Simulation summary

When SbAsTe₃ in C2/m is calculated with r2SCAN+rVV10, the As quadrupolar coupling constant C_Q (absolute value) is 81.2 MHz and the highest NQR transition frequency for As is 40.6 MHz.